Calculated properties

1. Re2CuSnSb4 (I-42m, tetragonal): DFT (r2SCAN) largest atomic moment 0.30 μB, magnetisation 0.00 T, size of the spin polarisation at Fermi level 0.0 %, lead of parallel spins over the best other order -1 meV per magnetic atom
2. Au2ReBr6 (C2/m, monoclinic): r²SCAN+rVV10 volume 29.0 Å³ per atom